Calculated properties

r²SCAN run on monoclinic AuAl in P21/m, O at a vacancy of Au near Au on Al's site, replacing one 2e Al atom whose nearest neighbor is Au at 2.61 Å, cell with β = 92° (remark: may depend on the cell's size) finished: displacement of the O atom from the nearest ideal Au lattice site = 1.22 Å